DFT results

| Formula | Functional | Hirshfeld charge on the Ru in the first reactant [e] | H-F distance (reacting bond in the second reactant) [Å] | H-F Mayer bond order (reacting bond in the second reactant) |
|---|---|---|---|---|
| gas-phase addition of HF to RuO4 to form RuO3(OH)F | ωB97X-D3(BJ) | 1.07 | 0.93 | 0.97 |